{"compound": "the reaction CH3CH2CH2CH2* → CH3CH2CHCH2* + H* on Rh(100)", "method": "r²SCAN+rVV10//rev-vdW-DF2", "remark": "not checked against measurements", "reaction energy E_rxn, non-interacting separate adsorbates [eV]": -0.55}
{"compound": "surface reaction NiN(ads) → Ni(ads) + N(ads) on Al-terminated Ni2Al3(10-11)", "method": "rev-vdW-DF2", "remark": "this method puts whole depositions too far uphill", "reaction energy E_rxn, non-interacting separate adsorbates [eV]": -1.70}
{"compound": "N2H4* → 2 NH2* on CH2CHCH2-precovered Ir(211) (1.8 CH2CHCH2/nm²)", "system": "1.09 nm² cell", "method": "RPBE//rev-vdW-DF2", "remark": "not checked against measurements", "reaction energy E_rxn, non-interacting separate adsorbates [eV]": -2.62}